[RPBE+D3] (11-20)-oriented rhombohedral In2PSb surface (space group R-3m), d_slab = 3.9 Å (remark: doubtful): density of states within about 0.2 eV of the Fermi energy = 0.276 states/eV per atom
[PBE] TiTaSi2 (space group Immm), (100) surface, 3.6 Å film (remark: doubtful): density of states within about 0.2 eV of the Fermi energy = 0.982 states/eV per atom
[PBEsol] rocksalt LaS: density of states within about 0.2 eV of the Fermi energy = 0.538 states/eV per atom, average vF = 7.339 10⁵ m/s
[WC] NiSi (space group Pmmn), (100) surface, 10.4 Å film: density of states within about 0.2 eV of the Fermi energy = 0.378 states/eV per atom